Calculated properties

| Crystal | Symmetry | System | Functional | Remark | Result |
|---|---|---|---|---|---|
| monoclinic HfO₂ | #14 | La_Hf–N_O, charge -1, spin 1/2, on the O site with 4 Hf at a mean 2.20 Å, about C1 symmetry | PBEsol on HSE06 geometries | this charge is never the stable one | total hafnium spin population 0.00 electrons; total lanthanum spin population 0.06 electrons; total nitrogen spin population 0.70 electrons; total oxygen spin population 0.24 electrons |
| gas-phase ion-pair formation e⁻ + Rh(NMe2) → Rh⁻ + NMe2⁺ (rearranged) + e⁻ | - | - | B2GP-PLYP-D3(BJ)//ωB97X-D3(BJ) | not checked against measurements; an atom's spin-orbit lowering may be too small | E_th (thermochemical, 0 K) 6.96 eV |
| a 3-atom Nb cluster on α-cristobalite SiO2(101) with 4.9 F per nm² | - | lowest form found, unreacted with the surface | DFT-PBEsol | the same calculation in r2SCAN+rVV10 missed its lab check; a much lower form may have been missed; rests on an intact structure that is metastable against reacting with the surface; the program warned about an electronic state; the flat form isn't level | E_b/n relative to isolated gas-phase atoms (positive = bound) 4.04 eV |
| amorphous In-Ga-Zn oxide (In:Ga:Zn = 1:4:1) | - | Zn atom (bonded to 4 O at 1.87 to 2.12 Å), defect-free, quenched sample 4 | LAK on r²SCAN geometries | such values missed their lab check; a learned potential made the glass | ⁶⁷Zn NMR quadrupolar coupling parameter C_Q 29.2 MHz |
| Ga on As's site near the interface of pseudomorphic In0.5Ga0.5As on InP(001) | - | 3.8 Å into the In0.5Ga0.5As from interface 1, at a site bonded to 2 Ga + 2 In | DFT-HSE06 | one site in one model; one charge is only metastable; this method missed its lab check | position of the vertical +2 → +1 level above the top of the valence band of In₀.₅Ga₀.₅As -0.08 eV; relaxation energy after the vertical transition from charge +2 to +1 0.20 eV; configuration-coordinate difference ΔQ between the +2 and +1 charge states 3.5 amu^½ Å |
| reactant complex of the gas-phase ligand exchange Co(tmeda)Cl2 + Zn(C2H5)2 → Co(tmeda)(C2H5)Cl + Zn(C2H5)Cl | - | quartet; tmeda: tetramethylethylenediamine | ωB97M-V//ωB97X-D3(BJ) | not checked against measurements | enthalpy relative to the separated reactants at 298 K -49.2 kJ/mol |
| the aqueous cleavage of the Si-N bond of SiF3-NHCH3 (a cluster model of SiCN) by acid hydrolysis with H3O⁺ | - | 3 further explicit waters, etchant at 1 mol/L, associative path | r²SCAN-D4/SMD//B3LYP-D4 | this method missed its lab check; probably too high, as the hydronium must stay beside the bond | free energy of the product complex with respect to the isolated reactants at 25 °C -78.2 kJ/mol |
| β-Si₃N₄ | - | Al_Si–C_Si, in its lowest form at each charge | DD-r²SCAN | the supercell may bias an open shell's anisotropy; not checked against measurements | formation energy sensitivity to equibiaxial tensile strain in the (001) plane for the defect with charge 0, ∂E_form/∂ε -147 meV/%; rate of change of the formation energy with uniaxial-stress tensile strain along [100], q = 0, lowest value over orientations -120 meV/%; maximum ∂E_form/∂ε over orientations, uniaxial tension along [100] with lateral relaxation, charge state 0 66 meV/% |
| Mo(PF₃)₆ on Si-terminated tetragonal MoSi₂(112) with 19.4 preadsorbed Mo atoms per nm² | - | 1.65 nm² cell | rev-vdW-DF2 | this method missed its lab check on clean surfaces; it binds differently on the clean surface | adsorption energy penalty vs. the clean surface (positive = weaker binding) -0.25 eV |
| O vacancy with added 2 F near the interface of SiO2 on Si0.75Ge0.25(110) strained to Si | - | 0.3 Å into the amorphous SiO2 from interface 1 | DFT-HSE06 | one site in one model; not checked against measurements | binding energy (positive if bound) relative to 2 separate atoms of interstitial F 5.9 Å into the amorphous SiO2 (Fermi level at the VBM of Si0.75Ge0.25) 4.51 eV; binding energy (positive if bound) relative to 2 separate atoms of interstitial F 5.9 Å into the amorphous SiO2 (Fermi level at mid-gap of Si0.75Ge0.25) 3.61 eV; binding energy (positive if bound) relative to 2 separate atoms of interstitial F 5.9 Å into the amorphous SiO2 (Fermi level at the CBM of Si0.75Ge0.25) 2.72 eV |
| Si–Si bond oxidation by H₂O₂ in water (SiF₃-Si(SiH₃)₂GeH₃ cluster model of SiGe) | - | 3 further explicit waters, etchant at 1 mol/L, multistep oxidation | ωB97M-V/SMD//B3LYP-D4 | this method missed its lab check; the change with temperature is unreliable | Gibbs free energy barrier at 80 °C (largest rise from the reactants or any preceding minimum) 70.0 kJ/mol; common logarithm of the transition-state theory (TST) rate per bond per second in 1 molar etchant at 80 °C 2.5 |
| aqueous oxidation of the Si-Sb bond of SiH2(OH)-SbH2 (a cluster model of antimony-doped silicon) by peracetic acid with HF | - | 3 further explicit waters, etchant at 1 mol/L, its parts already together, one-step oxidation | PBE0-D3(BJ)/SMD//B3LYP-D4 | this method missed its lab check | Gibbs free energy barrier at 25 °C (largest rise from the reactants or any preceding minimum) 67.6 kJ/mol; log10 of the per-bond transition state theory rate in s⁻¹ at 25 °C with 1 M preformed etchant complex 1.0 |
| the reaction MoCp2Cl2(g) + 6 H2(g) → Mo(s) + 5 C2H4(g) + 2 HCl(g) | - | - | ωB97M(2) with measured sublimation enthalpies | the same calculation in ωB97M-V missed its lab check | change in enthalpy on reaction, ΔH, at 298 K 1.14 eV |
| amorphous MgSiO3 | - | reaction Si-O + H2 → Si-H + H-O of one molecule with one Si-O bond, at one 1.63 Å bond picked as typical, with the attacked Si bonded to 4 O, and the leaving O to 1 Si and 2 Mg at angles of 117° and 125° to the bond | r²SCAN+rVV10 | this method missed its lab check on reaction energies; a learned potential made the glass; other bonds change too; the search is unsure in glasses with a metal | ΔE_rxn (vs. free molecule + empty glass, negative = favourable) 1.82 eV |
| solid Ni(C11H17O2)2 (C11H17O2 has SMILES C=CCCCCC(C(C)=O)=C(C)[O-]) | - | molecular crystal, space group P2/c, 2 formula units per primitive cell | r²SCAN+rVV10//rev-vdW-DF2 | the same calculation in rev-vdW-DF2 missed its lab check on differences between like compounds | energy of sublimation in the static-lattice approximation 206.2 kJ/mol; approximate solid-to-gas enthalpy change at 298 K (static energy change − 2RT) 201.3 kJ/mol |
| complex of two neighboring Cl_Se defects, one in each Se plane, in free-standing single-layer 2H-WSe₂ | - | - | DFT-HSE06 | such values missed their lab check | (−1/0) acceptor level above the valence band 1.83 eV; (−1/0) acceptor level below the conduction band 0.24 eV; CTL (0/-1) w.r.t. vacuum -3.64 eV |